- Rb17Na6InAl8F48 in Fm-3m: r2SCAN decomposition energy (negative if stable) 26 meV per atom
- rhombohedral LaCu<sub>3</sub> in R-3m, (11-26) facet: r2SCAN+rVV10 work function φ 3.15 eV
- orthorhombic BiAsSe in Pnma: r2SCAN+rVV10 formation energy from the elements -0.19 eV per atom
- BaHfSeS2 in Pnma: HSE06 theoretical VBM–CBM gap 1.64 eV
- tetragonal NbPt<sub>7</sub>B in P4/mcc: r2SCAN+rVV10 net magnetic moment μ 0.00 μ_B/atom
- Hf4P2N3 in R-3m, (01-18) surface: r2SCAN work function φ 3.35 eV
- tetragonal ordered Cd<sub>0.5</sub>Zn<sub>0.5</sub>Te in I-42d, (102) facet: r2SCAN+rVV10 specific surface energy 0.40 J m⁻²
- rhombohedral YCd<sub>2</sub>AsSe<sub>2</sub> in R3m: r2SCAN+rVV10 volumetric mass density 5.60 g/cm3, cohesive energy E<sub>c</sub> 3.66 eV per atom